Calculations on Lu5Si3 (space group P63/mcm) with vdW-DF3-opt2 yield a unit cell dimension a of 8.163 Å and a lattice parameter c of 6.086 Å. Measurements on it find a = 8.21 Å. Calculations on chalcopyrite AgInS2 with SCAN yield a unit cell dimension a of 5.873 Å and a lattice parameter c of 11.311 Å. In experiments on it, a = 5.828, c = 11.19 Å (chalcopyrite, 298 K, low-temperature form).